We ran r2SCAN meta-GGA on a neutral S-site vacancy (VS) in Zr₄C₂SbS (P6̄m2, #187) (pure-element reservoirs, 32-atom supercell) and found that its E_f is 4.55 eV.
We ran DFT-LDA on Zn incorporated on the Cu sublattice (ZnCu) in CaY₂Cu intermetallic (P4/mmm, #123) (substituted fraction x = 1/8) and found that its electronic DOS in a window of about ±0.4 eV centered on the Fermi energy is 1.303 states/eV per atom.